First-principles data

Formula, Symmetry, System, Functional, Electron affinity [eV]
CaAl2PbSi, P3m1, "(11-20) surface plane, 4.3 Å film", PBE, 3.51